crystal & case & theory & remark & result \\
\hline
non-crystalline Ga-Zn oxide of metal composition Ga:Zn = 5:1 & O atom (of a hydroxyl; neighbours Ga at 1.87 Å (which has 5 O), Ga at 1.94 Å (5 O); H at 0.994 Å; 0.99 Å from the defect) at interstitial H (charge +1; as a hydroxyl; nearest metals Ga at 2.4 Å, Ga at 2.4 Å, Ga at 2.6 Å, Zn at 2.7 Å and Zn at 3.1 Å), 1 eV broadening applied, energy calibrant: measured ZnO peak & LAK with a full core hole on r2SCAN geometries & such values missed their lab check; a learned potential made the glass & O K-edge absorption threshold (taken at a cross-section of 0.25 Mb) 534.32 eV; O K-edge XAS centroid (528–548 eV) 540.12 eV; photon energy of the 1st of 2 absorption maxima at the oxygen K edge 536.2 eV; O K-edge XAS peak position (peak 2 of 2) 539.9 eV \\
a-Ga$_{2}$O$_{3}$ & O atom (neighbours Ga at 1.84 Å (which has 4 O), Ga at 1.92 Å (4 O), Ga at 1.95 Å (4 O)), lower-energy rearrangement of defect-free quenched sample 7, with a broadening of 1 eV, photon energies calibrated to the peak measured for ZnO & r2SCAN with a full core hole & such values missed their lab check; a learned potential made the glass & O K-edge absorption threshold (taken at a cross-section of 0.25 Mb) 533.13 eV; O K-edge XAS centroid (528–548 eV) 538.86 eV; photon energy of the 1st of 2 absorption maxima at the oxygen K edge 534.4 eV; O K-edge XAS peak position (peak 2 of 2) 542.3 eV \\
a-InGaZnO$_{4}$ model prepared by cooling at 270 K/ps & O atom (neighbours Zn at 2.01 Å (which has 4 O), Zn at 2.06 Å (4 O), In at 2.21 Å (5 O), In at 2.22 Å (5 O)), quenched, defect-free, sample ID 8, 1 eV broadening applied, energy calibrant: measured ZnO peak & r2SCAN with a full core hole & such values missed their lab check; a learned potential made the glass & O K-edge absorption threshold (taken at a cross-section of 0.25 Mb) 531.81 eV; O K-edge XAS centroid (528–548 eV) 538.21 eV; photon energy of the 1st of 3 absorption maxima at the oxygen K edge 533.3 eV; O K-edge XAS peak position (peak 2 of 3) 536.9 eV; O K-edge XAS peak energy E$_{peak}$ (3rd of 3) 542.2 eV \\
amorphous oxide with a metal composition of In:Ga:Zn = 2:1:3 & O atom (of a hydroxyl; neighbours Zn at 1.99 Å (which has 4 O), Zn at 2.13 Å (4 O), Zn at 2.16 Å (5 O); H at 0.987 Å; 0.99 Å from the defect) at interstitial H (charge +1; as a hydroxyl; nearest metals Zn at 2.3 Å, Zn at 2.5 Å, Zn at 2.5 Å, Zn at 2.6 Å and Ga at 2.8 Å), 1 eV broadening applied, energy calibrant: measured ZnO peak & r2SCAN with half a core hole & such values missed their lab check; a learned potential made the glass & O K-edge absorption threshold (taken at a cross-section of 0.25 Mb) 533.74 eV; O K-edge XAS centroid (528–548 eV) 539.86 eV; photon energy of the 1st of 2 absorption maxima at the oxygen K edge 536.3 eV; O K-edge XAS peak position (peak 2 of 2) 539.9 eV \\
non-crystalline Ga-Zn oxide of metal composition Ga:Zn = 1:1 & O atom (neighbours Ga at 1.90 Å (which has 4 O), Ga at 1.97 Å (5 O), Zn at 2.01 Å (4 O), Zn at 2.12 Å (5 O)), lower-energy rearrangement of defect-free quenched sample 2, with a broadening of 1 eV, photon energies calibrated to the peak measured for ZnO & r2SCAN with half a core hole & such values missed their lab check; a learned potential made the glass & O K-edge absorption threshold (taken at a cross-section of 0.25 Mb) 532.83 eV; O K-edge XAS centroid (528–548 eV) 539.06 eV; photon energy of the 1st of 3 absorption maxima at the oxygen K edge 535.2 eV; O K-edge XAS peak position (peak 2 of 3) 538.2 eV; O K-edge XAS peak energy E$_{peak}$ (3rd of 3) 544.3 eV \\
amorphous In-Ga oxide (In:Ga = 1:1) & O atom (neighbours Ga at 1.86 Å (which has 4 O), In at 2.09 Å (5 O), In at 2.12 Å (6 O)), defect-free, quenched sample 8, 1 eV broadening, energy scale calibrated to ZnO's measured peak & r2SCAN with a full core hole & such values missed their lab check; a learned potential made the glass & O K-edge absorption threshold (taken at a cross-section of 0.25 Mb) 532.12 eV; O K-edge XAS centroid (528–548 eV) 538.60 eV; photon energy of the 1st of 4 absorption maxima at the oxygen K edge 533.9 eV; O K-edge XAS peak position (peak 2 of 4) 538.1 eV; O K-edge XAS peak energy E$_{peak}$ (3rd of 4) 543.2 eV; O K-edge XAS peak position (4th of 4 peaks) 547.3 eV \\
amorphous oxide with a metal composition of In:Ga:Zn = 1:4:1 & O atom (neighbours Ga at 1.83 Å (which has 4 O), Zn at 1.88 Å (4 O), In at 2.15 Å (6 O)), quenched, defect-free, sample ID 8, 1 eV broadening applied, energy calibrant: measured ZnO peak & r2SCAN with a full core hole & such values missed their lab check; a learned potential made the glass & O K-edge absorption threshold (taken at a cross-section of 0.25 Mb) 532.46 eV; O K-edge XAS centroid (528–548 eV) 538.53 eV; photon energy of the 1st of 4 absorption maxima at the oxygen K edge 534.3 eV; O K-edge XAS peak position (peak 2 of 4) 536.1 eV; O K-edge XAS peak energy E$_{peak}$ (3rd of 4) 538.0 eV; O K-edge XAS peak position (4th of 4 peaks) 546.3 eV \\
amorphous oxide with a metal composition of In:Ga:Zn = 3:2:1 & O atom (neighbours Ga at 1.86 Å (which has 4 O), In at 2.16 Å (5 O), In at 2.46 Å (6 O); 2.06 Å from the defect) at an O vacancy (charge +2; the missing O was bonded to 2 In and 1 Ga; nearest metals Ga at 2.1 Å, In at 2.4 Å, In at 2.4 Å, In at 3.5 Å and Ga at 3.7 Å), 1 eV broadening applied, energy calibrant: measured ZnO peak & r2SCAN with half a core hole & such values missed their lab check; a learned potential made the glass & O K-edge absorption threshold (taken at a cross-section of 0.25 Mb) 531.03 eV; O K-edge XAS centroid (528–548 eV) 538.32 eV; energy of the sole O K-edge XANES peak 533.5 eV \\
non-crystalline In-Zn oxide of metal composition In:Zn = 1:3 & O atom (neighbours In at 2.03 Å (which has 6 O), In at 2.07 Å (5 O), In at 2.10 Å (6 O)), quenched, defect-free, sample ID 7, 1 eV broadening applied, energy calibrant: measured ZnO peak & LAK with a full core hole on r2SCAN geometries & such values missed their lab check; a learned potential made the glass & O K-edge absorption threshold (taken at a cross-section of 0.25 Mb) 531.41 eV; O K-edge XAS centroid (528–548 eV) 538.53 eV; photon energy of the 1st of 4 absorption maxima at the oxygen K edge 533.9 eV; O K-edge XAS peak position (peak 2 of 4) 538.6 eV; O K-edge XAS peak energy E$_{peak}$ (3rd of 4) 543.0 eV; O K-edge XAS peak position (4th of 4 peaks) 546.4 eV \\
amorphous oxide with a metal composition of In:Ga:Zn = 2:1:1 & O atom (neighbours In at 2.04 Å (which has 6 O), Zn at 2.09 Å (5 O), In at 2.23 Å (6 O), In at 2.26 Å (7 O)), quenched, defect-free, sample ID 8, 1 eV broadening applied, energy calibrant: measured ZnO peak & r2SCAN with a full core hole & such values missed their lab check; a learned potential made the glass & O K-edge absorption threshold (taken at a cross-section of 0.25 Mb) 531.37 eV; O K-edge XAS centroid (528–548 eV) 538.56 eV; photon energy of the 1st of 5 absorption maxima at the oxygen K edge 532.9 eV; O K-edge XAS peak position (peak 2 of 5) 534.9 eV; O K-edge XAS peak energy E$_{peak}$ (3rd of 5) 537.3 eV; O K-edge XAS peak position (4th of 5 peaks) 540.7 eV \\
amorphous In-Ga oxide (In:Ga = 2:1) & mean spectrum of 8 random O atoms, defect-free, quenched sample 4, 1 eV broadening, energy scale calibrated to ZnO's measured peak & r2SCAN with a full core hole & such values missed their lab check; a learned potential made the glass & O K-edge absorption threshold (taken at a cross-section of 0.25 Mb) 531.78 eV; O K-edge XAS centroid (528–548 eV) 538.36 eV; photon energy of the 1st of 2 absorption maxima at the oxygen K edge 533.6 eV; O K-edge XAS peak position (peak 2 of 2) 537.8 eV \\
non-crystalline Ga-Zn oxide of metal composition Ga:Zn = 1:2 & O atom (neighbours Zn at 1.93 Å (which has 4 O), Zn at 1.95 Å (4 O), Zn at 2.00 Å (4 O), Zn at 2.13 Å (4 O)), quenched, defect-free, sample ID 1, 1 eV broadening applied, energy calibrant: measured ZnO peak & LAK with a full core hole on r2SCAN geometries & such values missed their lab check; a learned potential made the glass & O K-edge absorption threshold (taken at a cross-section of 0.25 Mb) 531.90 eV; O K-edge XAS centroid (528–548 eV) 538.28 eV; photon energy of the 1st of 3 absorption maxima at the oxygen K edge 533.6 eV; O K-edge XAS peak position (peak 2 of 3) 537.0 eV; O K-edge XAS peak energy E$_{peak}$ (3rd of 3) 542.3 eV \\
amorphous oxide with a metal composition of In:Ga:Zn = 1:2:1 & O atom (neighbours Ga at 1.85 Å (which has 4 O), Ga at 1.86 Å (4 O), In at 2.16 Å (6 O)), quenched, defect-free, sample ID 7, 1 eV broadening applied, energy calibrant: measured ZnO peak & r2SCAN with a full core hole & such values missed their lab check; a learned potential made the glass & O K-edge absorption threshold (taken at a cross-section of 0.25 Mb) 532.60 eV; O K-edge XAS centroid (528–548 eV) 538.36 eV; photon energy of the 1st of 2 absorption maxima at the oxygen K edge 534.0 eV; O K-edge XAS peak position (peak 2 of 2) 537.5 eV \\
amorphous In-Ga-Zn oxide (In:Ga:Zn = 1:1:2) & hydroxyl's O at interstitial H (charge +1) & r2SCAN with half a core hole & such values missed their lab check; a learned potential made the glass; some sites include a lasting rearrangement of the glass & mean O K-edge leading-edge position at 0.25 Mb for the 3 sites with 1 In and 1 Ga in the first coordination shell (1 eV broadening, calibrated to the experimental ZnO peak position) 533.16 eV; mean O K-edge absorption onset over the 3 sites bonded to 1 In, 1 Ga and 1 Zn (cross-section threshold 0.25 Mb, 1 eV broadening, calibrated to the measured ZnO peak) 534.05 eV; mean O K-edge leading-edge position at 0.25 Mb for the 9 sites with 1 In and 2 Zn in the first coordination shell (1 eV broadening, calibrated to the experimental ZnO peak position) 533.65 eV; O K-edge XAS onset energy averaged over the 3 sites coordinated by 3 Zn (at a cross section of 0.25 Mb, broadened by 1 eV, aligned to the experimental ZnO peak) 533.73 eV; mean O K-edge centroid energy for 34 sites (528–548 eV window, 1 eV broadening, calibrated against the experimental ZnO peak) 540.07 eV; spectral centre of mass of the O K-edge absorption (528 to 548 eV, 1 eV smearing, calibrated using the measured peak of ZnO, minimum among 34 sites) 539.63 eV \\
non-crystalline Ga-Zn oxide of metal composition Ga:Zn = 2:1 & O atom (of a hydroxyl; neighbours Ga at 1.89 Å (which has 4 O), Zn at 2.15 Å (4 O), Zn at 2.15 Å (5 O); H at 0.977 Å; 0.98 Å from the defect) at interstitial H (charge +1; as a hydroxyl; nearest metals Ga at 2.3 Å, Zn at 2.6 Å, Zn at 2.6 Å, Ga at 3.1 Å and Zn at 3.1 Å), 1 eV broadening applied, energy calibrant: measured ZnO peak & LAK with a full core hole on r2SCAN geometries & such values missed their lab check; a learned potential made the glass & O K-edge absorption threshold (taken at a cross-section of 0.25 Mb) 534.16 eV; O K-edge XAS centroid (528–548 eV) 539.22 eV; photon energy of the 1st of 2 absorption maxima at the oxygen K edge 536.3 eV; O K-edge XAS peak position (peak 2 of 2) 544.1 eV \\
non-crystalline In-Zn oxide of metal composition In:Zn = 1:5 & O atom (neighbours Zn at 1.92 Å (which has 4 O), Zn at 1.98 Å (4 O), In at 2.18 Å (6 O), In at 2.20 Å (6 O)), quenched, defect-free, sample ID 1, 1 eV broadening applied, energy calibrant: measured ZnO peak & r2SCAN with half a core hole & such values missed their lab check; a learned potential made the glass & O K-edge absorption threshold (taken at a cross-section of 0.25 Mb) 531.59 eV; O K-edge XAS centroid (528–548 eV) 538.71 eV; photon energy of the 1st of 2 absorption maxima at the oxygen K edge 534.3 eV; O K-edge XAS peak position (peak 2 of 2) 538.8 eV \\